Crystal & System & Functional & Remark & Result \\
\hline
fluorinated monoclinic HfO2(001), with 7.6 bridging F per nm² & F atom (bonded to C, and to Hf of the surface) of intact adsorbed CHF3, coverage 0.95 per nm² & PBEsol ΔSCF on r²SCAN+rVV10 geometries & not checked against measurements; one of several forms of this termination; the surface is metastable, as it has a lower form & E_B(F 1s) − E_B(F 1s, F bonded to C in CHF3 gas) -0.77 eV \\
diamond cubic Si & substitutional zinc impurity paired with cobalt in an interstitial position, total magnetic moment 1 μB for q = 0 and 2 μB for q = -1 & DD-r²SCAN & the spin is unsure; such values missed their lab check & emission bandwidth at 0 K for electron capture by a center of charge 0 0.12 eV \\